DFT results

Calculations on YZn2O6 (P-31m) with r2SCAN yield a calculated energy band gap of 0.0 eV.
With BEEF-vdW, we obtain for a neutral Mo_Al center in Ti3MoAl2 (P-3m1) (54 atoms per supercell) a density of states N(E) averaged over approximately EF ± 0.4 eV of 0.614 states/eV per atom.